Calculated properties

Calculations on mercury on the gallium site (Hg_Ga) in wurtzite GaN (charge 0, spin 1/2, about Cs symmetry, nucleus: Hg with 4 N at 2.17 to 2.32 Å, part of the defect, 2.32 Å from the atom with the most spin) with PBEsol on HSE06 geometries (remark: the isotropic part lacks core polarization) yield a ¹⁹⁹Hg isotropic hyperfine coupling constant A_iso of -353 MHz and an anisotropic ¹⁹⁹Hg hyperfine constant b (A∥ = a + 2b) of 71.1 MHz.
With r2SCAN on HSE06 geometries, we obtain for N on Ge's site next to interstitial O in diamond-cubic Ge [Fd-3m] (at the measured lattice, charge 0, spin 1/2, about C1 symmetry, nucleus: Ge with 4 Ge at 2.45 Å, 4.03 Å from the atom with the most spin, the higher in isotropic coupling's size of 2 such) an integrated spin magnetization in the atom's Voronoi volume of 0.035 electrons.
With DFT-r2SCAN, we obtain for an O atom (bonded to 1 In, 1 Ga and 1 Zn; 3.48 Å from the defect) at an O vacancy holding one H (charge -1; as H on metal; the missing O was bonded to 1 In, 1 Ga and 1 Zn; nearest metals Ga at 1.5 Å, Zn at 1.7 Å, In at 2.3 Å, Zn at 3.0 Å and Zn at 3.3 Å) in a-InGaZnO4 (low density, 5.24 g/cc) (remark: such values missed their lab check; a learned potential made the glass; it may ionize in a larger cell; metals trap two of the electrons, and in HSE06 such forms are almost never as stable as charge +1) a ¹⁷O NMR quadrupolar coupling parameter C_Q of 4.65 MHz and an asymmetry parameter of the nuclear quadrupole interaction of 0.64.
Calculations on the removal of one surface atom as TaO2(g) on initially bare TaN(100) in its cubic phase, after O-for-N substitution of 10.4 N per nm² at 2 O per N (0.77 nm² cell) with r2SCAN+rVV10 (remark: not checked against measurements; a rebuilt layer, which a real surface needn't reach; an upper bound; r2SCAN+rVV10's magnetism here may be an artefact; the slab may be too thin; the starting surface has a lower form) yield an E_rem, lowest value among the sites found, any ligands sourced from the surface of 7.15 eV.
With transition-state theory on RPBE with r2SCAN+rVV10's prefactor, we obtain for a single cobalt adatom at a close-packed step of Mo(110) (remark: the same calculation in r2SCAN+rVV10 missed its lab check on barriers; functionals disagree on its spin) a periphery-diffusion hopping rate per path along the foot of the step at 25 °C of 19000 s⁻¹, a periphery-diffusion hopping rate per path along the foot of the step at 100 °C of 820000 s⁻¹, a periphery-diffusion hopping rate per path along the foot of the step at 250 °C of 6e+07 s⁻¹ and a periphery-diffusion hopping rate per path along the foot of the step at 400 °C of 6.4e+08 s⁻¹.
Calculations on a surface Ir atom (bonded to 9 Ir, and to Cl of the adsorbate; level with the adsorbate-free surface's top heavy atom; one of 6 alike) beside the adsorbed product of the step WCl4* → WCl3* + Cl* (earlier: WCl5 dissociates at its bond to Cl) on adsorbate-free Ir(111) (coverage 0.98 per nm²) with RPBE ΔSCF on r2SCAN+rVV10 geometries (remark: its lab check passed, but had no case like this; the product may have lower forms) yield a BE(Ir 4f7/2) relative to the Fermi edge with single-line experimental calibration of 60.47 eV and a ΔBE(Ir 4f7/2) vs. the substrate peak of -0.34 eV.
With ωB97X-D3(BJ), we obtain for the homogeneous gas reaction in which RhH(CO)3 oxidatively adds H2S to afford RhH2(SH)(CO)3 an entropy of the singlet transition state relative to the separated reactants at 298 K and 1 bar of -147.3 J/(mol K) and a ΔZPVE from the separated reactants to the singlet TS of 4.0 kJ mol⁻¹.
With DFT-HSE06, we obtain for fluorine on the oxygen site (F_O) in C-type La2O3 a nearest-neighbor F-La distance (charge state 0) of 2.52 angstrom and an off-center distance of the F dopant, charge state 0 of 0.09 angstrom.
With ωB97X-D3(BJ), we obtain for the saddle point for the gas-phase Ti(CH3)Cl3 + BCl3 → TiCl4 + BCl2CH3 ligand-exchange reaction (singlet path) a magnitude of ν_imag of 247 cm⁻¹, a Ti–Cl bond length (additional bond between the reactants) of 2.81 angstrom, a Mayer bond order of the additional Ti–Cl bond between the two reactants of 0.25 and a sum of Hirshfeld atomic charges Σq over the fragment from reactant 1 of -0.21 e.
Calculations on the aqueous conversion of [Sc(C6H5O7)(H2O)4] (distorted pentagonal bipyramidal, singlet, ligand bound by 1 alcohol O and 2 carboxyl O, protonated at carboxyl O) to [Sc(C6H5O7)(H2O)5] (square antiprismatic, singlet, ligand bound by 1 alcohol OH and 2 carboxyl O, protonated at coordinated alcohol O) (balanced by liquid water; ligand, in any protonation state: citrate) with LC-ωPBE-D3(BJ)/SMD//B3LYP-D4 with no outer waters (remark: not checked against measurements) yield a ΔG° at 25 °C of 34.2 kJ mol⁻¹.
Calculations on the gas-phase ligand exchange via proton transfer VCl4 + (CH3)3CNH2 → V((CH3)3CNH)Cl3 + HCl with transition-state theory with Eckart tunneling on PBE0-D3(BJ)//ωB97X-D3(BJ) (remark: the same calculation in ωB97M-V missed its lab check on rates) yield a common logarithm of the high-pressure limiting rate coefficient in cm³ molecule⁻¹ s⁻¹ at 100 °C of -18.4, a common logarithm of the high-pressure limiting rate coefficient in cm³ molecule⁻¹ s⁻¹ at 200 °C of -17.7, a common logarithm of the high-pressure limiting rate coefficient in cm³ molecule⁻¹ s⁻¹ at 300 °C of -17.2 and a common logarithm of the high-pressure limiting rate coefficient in cm³ molecule⁻¹ s⁻¹ at 400 °C of -16.8.
Calculations on a Pca2_1 HfO2 (010) slab in vacuum (6 cation layers) (polar axis c, 2×1 cell, bare, doped with 2 N for O and 1 O vacancy per 53 Å² cell, dopants in the second cation layer at the face with the higher vacuum level before doping) with one-shot HSE06 on r2SCAN+rVV10 orbitals and geometries (remark: the same calculation in r2SCAN+rVV10 missed its lab check; the doped film is only metastable with the dopants in the middle; includes a rearrangement of a face with the dopants in the middle) yield a segregation energy relative to the middle of the film (negative if favorable) of -0.106 eV per N.
With LC-ωPBE-D3(BJ)/SMD//B3LYP-D4, we obtain for the aqueous cleavage of the Si-Si bond of Si(OH)F-Si on an edge of a ten-atom silicon cage capped with H, as on a (100) face (a cluster model of silicon), by water (helped by NH3) (3 further explicit waters, etchant at 1 mol/L, associative path) (remark: this method missed its lab check) a Gibbs free energy of activation ΔG‡ at 25 °C for the greatest climb from the reactants or any previously reached minimum of 47.8 kJ mol⁻¹ and a lg(k/s⁻¹) per bond from Eyring theory at 25 °C and c(etchant) = 1 mol/L of 4.4.
Calculations on a C atom (bonded to H and C, and to Si and Ti of the surface; one of 2 alike) of intact adsorbed C2H2 on bare C54-TiSi2(001) (coverage 0.64 per nm²) with RPBE ΔSCF on r2SCAN+rVV10 geometries (remark: not checked against measurements; the thin slab distorts; the surface is metastable, as it has a lower form) yield a C 1s CLS (ref. C bonded to H and C in gaseous C2H2, work function of the adsorbate-free surface added) of -4.55 eV.
With r2SCAN ΔSCF, we obtain for an In atom (with a share of the trapped electrons; neighbours O at 2.18, 2.19, 2.23 and 2.56 Å; nearest metal In at 2.95 Å; 1.73 Å from the defect) at an O vacancy with one H 3.5 Å away (charge -1; as H on metal; the missing O was bonded to 2 In and 1 Ga; the metals nearest to the vacant site are In at 1.7 Å, In at 1.8 Å, In at 2.1 Å, In at 3.0 Å and In at 3.6 Å) in amorphous indium gallium zinc oxide with an atomic ratio of In:Ga:Zn = 4:1:1 (remark: not checked against measurements; a learned potential made the glass; it may ionize in a larger cell; metals trap two of the electrons, and in HSE06 such forms are almost never as stable as charge +1; without the cell's charged background, about 0.2 eV higher per unit of positive charge) an In 3d XPS binding energy shift vs. the mean over In atoms in the defect-free film of -0.27 eV.
With optB88-vdW//rev-vdW-DF2, we obtain for the reaction HfH(cyclo[CCHCHCHCH])(NH)Cl* → Hf(cyclo[CCHCHCHCH])(NH)Cl* + H* on Hf/N-terminated HfN(100) (remark: the same calculation in rev-vdW-DF2 missed its lab check) a barrier height from the adsorbed reactant to the transition state of 0.69 eV.
With DFT-r2SCAN, we obtain for gallium vacancy near the heterointerface of pseudomorphic In0.5Ga0.5As grown on InP(001) (2.3 Å into the In0.5Ga0.5As from interface 1, at a site bonded to 4 As, Fermi level at the VBM of In0.5Ga0.5As, against α-Ga) (remark: one site in one model; the defect moves or rebonds away from this site; not converged with the cell's size; not checked against measurements) a ΔEf, charge state +1 of 2.82 eV, a ΔEf, charge state 0 of 3.24 eV and a ΔEf, charge state -1 of 3.53 eV.
With r2SCAN ΔSCF, we obtain for a Ti atom (bonded to 3 N at 2.07 to 2.13 Å, 1 O at 2.16 Å and 1 Hf at 3.43 Å; 2.0 Å from the defect's centre; in the electrode's outer plane that the polarization points away from) at an O vacancy (1.4 Å outside the electrode's outer plane that the polarization points away from) in a stack of orthorhombic Hf0.5Zr0.5O2 between TiN(111) electrodes (remark: atoms' shifts narrowly missed their lab check; one small model of the interface; the stack's own moments are left out) a Ti 2p3/2 XPS peak position in binding energy (EF = 0, calibrated to one measured peak) of 454.74 eV and a shift in the titanium 2p binding energy from its average in the interior of the electrode in the structure without the defect of -0.37 eV.
Calculations on the etch step (*NH)2(*O)SiF + HF(g) → (*NH)(*O)SiF2 + *NH2 (HF breaking the Si-N back bond) on amorphous Si2N2O with 1.7 NH2, 3.4 OH and 3.4 NH per nm² (at the Si that starts bonded to F at 1.59, O at 1.64, N at 1.69 and N at 1.71 Å, whose 1.71 Å bond breaks, 1.18 nm² cell) with r2SCAN+rVV10 (remark: one patch of a glass that a learned potential made; one site of one small amorphous model; the surface is metastable, as it has a lower form) yield a zero-point vibrational energy (ZPVE) correction to the barrier height from the adsorbed state of 0.02 eV and a ZPE correction to E_ads (before reaction) of 0.05 eV.
Calculations on the magnesium–magnesium complex (Mg_Al–Mg_Al) in α-Al2O3 [No. 167] (in its lowest form at each charge) with DFT-HSE06 (remark: the spin is unsure; the supercell may bias an open shell's anisotropy; not checked against measurements) yield a biaxial strain coefficient of the formation energy ((001) plane, tensile strain positive) in charge state +1, Fermi energy at the valence-band maximum of -213 meV/%, a lowest slope of formation energy vs. tensile strain among defect orientations, uniaxial stress along [100], charge +1, Fermi level at the valence band maximum of -110 meV/% and a max. dE_f/dε over orientations (uniaxial stress ∥ [100], tensile ε > 0, q = +1, EF = E_VBM) of -56 meV/%.
With DD-RSH-CAM, we obtain for iridium on the cadmium site (Ir_Cd) in hawleyite (CdS) a nearest-neighbor Ir-S distance (charge state +3) of 2.20 angstrom, an off-center distance of the Ir dopant, charge state +3 of 0.03 angstrom, a nearest-neighbor Ir-S distance (charge state +2) of 2.24 angstrom, an off-center distance of the Ir dopant, charge state +2 of 0.09 angstrom, a nearest-neighbor Ir-S distance (charge state +1) of 2.29 angstrom and an off-center distance of the Ir dopant, charge state +1 of 0.01 angstrom.
Calculations on an O atom (of a hydroxyl; neighbours In at 2.09 Å (which has 5 O), In at 2.16 Å (6 O); H at 0.986 Å; 0.99 Å from the defect) at interstitial H (charge +1; as a hydroxyl; nearest metals Ga at 2.4 Å, In at 2.5 Å, In at 2.5 Å, Zn at 2.7 Å and Ga at 2.9 Å) in amorphous In-Ga-Zn oxide (In:Ga:Zn = 1:3:2) with LAK ΔSCF on r2SCAN geometries (remark: a learned potential made the glass; without the cell's charged background, about 0.2 eV higher per unit of positive charge) yield an O 1s XPS binding energy shift vs. the mean over O atoms in the defect-free film of 1.29 eV.
Calculations on the reaction Si-H* + SiH3(NMe2) → Si-SiH3* + HNMe2 (ligand exchange on a hydrogen-ended surface) on H-terminated Si(100)-(2×1) with one H per dimer atom (1.18 nm² cell) with transition-state theory on HSE06-D3(BJ)//r2SCAN+rVV10 with a CCSD(T) cluster correction (remark: not checked against measurements) yield a log10 of the barrier-crossing rate in s⁻¹ per vacant site from the gas phase at 100 °C and 1 Torr of -9.5, a log10 of the barrier-crossing rate in s⁻¹ per vacant site from the gas phase at 200 °C and 1 Torr of -7.3, a log10 of the barrier-crossing rate in s⁻¹ per vacant site from the gas phase at 300 °C and 1 Torr of -6.0, a log10 of the barrier-crossing rate in s⁻¹ per vacant site from the gas phase at 400 °C and 1 Torr of -5.0, a log10 k for the surface reaction of the adsorbed reactant (k in s⁻¹, 100 °C) of -3.6 and a log10 k for the surface reaction of the adsorbed reactant (k in s⁻¹, 200 °C) of -0.4.
With r2SCAN+rVV10, we obtain for Ti(NMe2)4 adsorbed on chlorinated rutile TiO2(110), with 2.6 terminal Cl and 2.6 bridging Cl per nm² (coverage 0.87 per nm², intact) (remark: not checked against measurements; the gap nearly closes, so it's sensitive to the cell and method; depends on the slab's thickness) a ΔE_ads (negative means binding) of -1.20 eV.
Calculations on ZrO2 (polar orthorhombic, No. 29) doped with Ge and Ti on 6.25% and 6.25% of the cation sites respectively (stress-free, one quasi-random Zr28Ge2Ti2O64 cell, uniform polarization reversal with the polar and spacer layers swapping roles) with DFT-PBEsol (remark: not checked against measurements; the polar phase is strongly distorted) yield a polarization reversal barrier of 11.5 meV per formula unit, a ΔE(reversed − initial), same dopant site occupancy of -2.2 meV per formula unit and a c-axis spontaneous polarization, half the polarization change on switching of 40.5 μC/cm².
Calculations on an O atom (bonded to 3 In; 2.61 Å from the defect) at an O vacancy with one H 2.5 Å away (charge -1; as H on metal; the missing O was bonded to 3 In and 1 Ga; the metals nearest to the vacant site are Ga at 1.6 Å, In at 2.1 Å, In at 2.2 Å, In at 2.4 Å and In at 3.6 Å) in amorphous In-Ga-Zn oxide (In:Ga:Zn = 10:1:1) with LAK on r2SCAN geometries (remark: such values missed their lab check; a learned potential made the glass; the structure isn't a minimum in HSE06; metals trap two of the electrons, and in HSE06 such forms are almost never as stable as charge +1) yield a ¹⁷O NMR quadrupolar coupling parameter C_Q of 5.42 MHz.
Calculations on the reaction C=C + HBr → C(Br)-CH of one molecule with one C=C bond in a-C:H (36 at.% H, C96H54) (at one 1.35 Å bond picked for a low transition state, with the attacked C bonded to 1 H and 2 C, and the double bond's other C to 1 H and 2 C at angles of 118° and 125° to the bond) with r2SCAN+rVV10 (remark: barely checked against measurements; the glass is a bond-switching model; probably about 0.2 eV too low, to judge by coupled cluster on molecules; the highest of 2 saddles) yield a TS energy (relative to the isolated molecule and bare glass) of 0.34 eV.
Calculations on one fluorine atom captured by a single vacancy in Au [No. 225] (F next to 12 Au) with DFT-r2SCAN (remark: it has a very soft mode at the vacancy, so its vibrations are rough) yield an energy quantum of the softest of the three localised fluorine vibrations with the host held fixed of 7 meV, a ħω_2 of F in the frozen host (ω1 ≤ ω2 ≤ ω3) of 7 meV and a highest vibrational mode energy ħω of F (host atoms fixed) of 7 meV.
With rev-vdW-DF2, we obtain for B* on Cu(110) (1.8 B atoms/nm², most stable site) (remark: this method missed its lab check on pure metals) an Ead of B with μ_B = E(BH3) − (3/2) E(H2) (gas-phase molecules, negative if exothermic) of 0.10 eV.
With PBEsol ΔSCF on r2SCAN geometries, we obtain for the fluorine–vacancy complex (F_O–V_Hf) in hafnon (HfSiO4) (charge -3, atom: O with 1 Si at 1.58 Å and 1 Hf at 2.05 Å, 2.2 Å from the defect) (remark: such values missed their lab check) an O 1s XPS chemical shift relative to the defect-free host of -2.11 eV.
Calculations on calcium on the germanium site (Ca_Ge) in zinc-blende Ge0.5Si0.5 with DFT-HSE06 (remark: not converged with the cell's size; a charge may not be stable; unreliable, as a larger cell changes the relaxation energy greatly) yield a reorganization energy for hole capture by the q = -2 defect of 0.27 eV.
Calculations on an O atom (bonded to 3 Ga; 2.48 Å from the defect) at an O vacancy holding one H (charge -1; as H on metal; the missing O was bonded to 3 Ga; nearest metals Ga at 1.9 Å, Ga at 2.2 Å, Ga at 2.5 Å, Ga at 2.5 Å and Ga at 2.9 Å) in amorphous In-Ga oxide (In:Ga = 1:2) with DFT-r2SCAN (remark: not checked against measurements; a learned potential made the glass; metals trap two of the electrons, and in HSE06 such forms are almost never as stable as charge +1; includes a lasting rearrangement of the glass; without the cell's charged background, about 0.2 eV higher per unit of positive charge; with the core hole its sign may differ) yield an O 1s BE shift (initial state only) vs. mean O BE of the defect-free film of 0.34 eV and an initial-state O 1s core-level shift (CLS) from the same atom's binding energy in the pristine structure of 0.11 eV.